Computed values

Compound	Symmetry	Functional	Bulk modulus [GPa]
ErMnSi	Pnma, #62	r²SCAN	89